Cu2RhSe4 (P2/m), point defect Br(Se) (next to 2 Cu and 2 Rh), 1 of 16 replaced by GAM → substitution energy -0.59 eV
GaAlCl4 (P2_1/c), point defect O(Cl) (site 2 of 4), 1 of 16 replaced by HSE (remark: doubtful: it includes the strain energy of another functional's geometry) → substitution energy -0.11 eV
Ba4BiSe2 (I41/amd), I substituting for Se, 1 in 8 by PET-OMAD-S (machine-learned potential) → substitution energy 1.26 eV
LaYSbBi (R3m), point defect As(Sb), 1 of 7 replaced by r²SCAN → substitution energy -0.51 eV
CoNiAl6 (P-6m2), Pt substituting for Ni, 1 in 4 by DFT-LDA (remark: doubtful: it includes the strain energy of another functional's geometry) → substitution energy -0.81 eV
CoCu3Al4 (P4/mmm), point defect Si(Al) (next to 6 Al and 8 Cu), 1 of 16 replaced by r²SCAN → substitution energy 1.22 eV
AlB2-type HfB2, point defect Cr(Hf), 1 of 8 replaced by GGA-PBEsol (remark: doubtful) → substitution energy 3.07 eV
scheelite SrWO4, point defect Cu(W), 1 of 8 replaced by HSE → substitution energy 13.01 eV
As2Se3 (C2/m), point defect Ta(As) (6-fold site), 1 of 12 replaced by r2SCAN+rVV10 → substitution energy -1.03 eV
NbTi2SnS8 (C2), point defect Zr(Ti) (site 1 of 2), 1 of 8 replaced by DFT-LDA (remark: doubtful: it includes the strain energy of another functional's geometry) → substitution energy -0.55 eV
sulvanite-type Cu3VSe4, point defect Zn(Cu), 1 of 12 replaced by DFT-LDA (remark: doubtful: it includes the strain energy of another functional's geometry) → substitution energy 0.36 eV
Zr2Ir3PtSi4 (C222), point defect Ti(Zr), 1 of 6 replaced by PET-OMat-S (machine-learned potential) → substitution energy 1.13 eV
L12 Pt3Ag, point defect Zr(Ag), 1 of 8 replaced by r2SCAN+SOC → substitution energy -4.64 eV
CaRh2P2 (I4/mmm), point defect Pt(Rh), 1 of 10 replaced by BEEF-vdW (remark: doubtful: it includes the strain energy of another functional's geometry) → substitution energy 0.61 eV
Sr4IrO6 (R-3c), V substituting for Ir, 1 in 4 by r²SCAN (remark: doubtful) → substitution energy -5.42 eV
C15 LaPt2 (Fd-3m), Au substituting for Pt, 1 in 16 by HSE → substitution energy 1.06 eV
Hf3S3Se2Te (P3m1), Br substituting for Te, 1 in 4 by MACE-MPA-0 (machine-learned potential) (remark: doubtful: it includes the strain energy of another functional's geometry) → substitution energy -0.99 eV
rock-salt NbC, point defect Fe(Nb), 1 of 27 replaced by GGA-PBEsol (remark: doubtful) → substitution energy 3.21 eV
Ti5Si4 (P4_12_12), point defect Al(Si) (site 2 of 2), 1 of 16 replaced by r2SCAN+D3(BJ)-ATM+SOC (remark: doubtful: it includes the strain energy of another functional's geometry) → substitution energy 1.34 eV
MgHf2C (R3m), point defect B(C), 1 of 7 replaced by r²SCAN → substitution energy 1.20 eV
W3ReSSe7 (P1), point defect Sc(W) (next to 2 S and 4 Se), 1 of 6 replaced by optB88-vdW (remark: doubtful: it includes the strain energy of another functional's geometry) → substitution energy -1.28 eV
InGa2B2P5 (R3m), point defect Ge(P) (site 5 of 5), 1 of 15 replaced by HSE (remark: doubtful: it includes the strain energy of another functional's geometry) → substitution energy 1.66 eV
TiRh3 (Pm-3m), point defect Sb(Rh), 1 of 24 replaced by rev-vdW-DF2 (remark: doubtful: it includes the strain energy of another functional's geometry) → substitution energy 0.18 eV
Ta3AlC2 (P63/mmc), Cd substituting for Ta (3-fold site), 1 in 24 by GGA-PBEsol → substitution energy 3.72 eV
Ba2TiO4 (P21/c), Cs substituting for Ba (6-fold site), 1 in 8 by GGA-PBEsol → substitution energy 4.46 eV
TiHf2C2N (P3m1), Se substituting for C (next to 3 Hf and 3 Ti), 1 in 8 by r²SCAN → substitution energy 1.78 eV
La2Rh3Ge (R-3m), point defect In(Ge), 1 of 4 replaced by r2SCAN+SOC → substitution energy 0.71 eV
MgTiZn2 (P4/mmm), point defect Hg(Zn), 1 of 16 replaced by r²SCAN → substitution energy 0.21 eV
Rb3KAu2Sb2 (Pm), point defect Sr(Rb) (site 1 of 3), 1 of 12 replaced by r2SCAN+SOC (remark: doubtful: it includes the strain energy of another functional's geometry) → substitution energy 0.36 eV
Cd2Hg4Se3Te3 (Cm), point defect Li(Hg) (next to 2 Se and 2 Te), 1 of 12 replaced by r²SCAN → substitution energy -1.14 eV
MgPbSnS3 (P3m1), point defect Ag(Sn) (site 1 of 2), 1 of 8 replaced by r2SCAN+rVV10+SOC → substitution energy 0.30 eV
La2AuCu2 (P4/mbm), point defect Cd(Cu), 1 of 12 replaced by r²SCAN → substitution energy 0.26 eV